Simulation summary

WMoSe4, 2D sheet / rev-vdW-DF2 / theoretical largest gap near E_F 1.554 eV / theoretical highest occupied to lowest unoccupied eigenvalue gap 1.554 eV
GeSiO4 in Cmmm, orthorhombic / r2SCAN / theoretical largest gap near E_F 3.970 eV / theoretical highest occupied to lowest unoccupied eigenvalue gap 3.970 eV
AlGa2ScN4 in P-42m, tetragonal, point defect C(N), 25% C substitution / PBE0 (remark: doubtful) / theoretical largest gap near E_F 2.379 eV
AlScY2N4 in R3m, rhombohedral, point defect O(N) (next to 3 Al and 3 Y), 1 of 16 replaced / r2SCAN / theoretical largest gap near E_F 0.644 eV / theoretical highest occupied to lowest unoccupied eigenvalue gap 0.000 eV
NaNCO in R3m, rhombohedral, point defect Hg(Na), 1 of 8 replaced / HSE06 (remark: doubtful) / theoretical largest gap near E_F 2.236 eV
ZnMgSi2O6 in R3, rhombohedral / PBE / theoretical largest gap near E_F 4.741 eV / theoretical highest occupied to lowest unoccupied eigenvalue gap 4.741 eV
Ga2SeS, neutral point defect S(Se) in a sheet, 48-atom supercell / HSE06 / theoretical largest gap near E_F 2.571 eV / theoretical highest occupied to lowest unoccupied eigenvalue gap 2.571 eV
AlInAs2 in P1, triclinic, neutral point defect V(As) (site 1 of 6), 24-atom supercell / HSE06 / theoretical largest gap near E_F 0.623 eV / theoretical highest occupied to lowest unoccupied eigenvalue gap 0.000 eV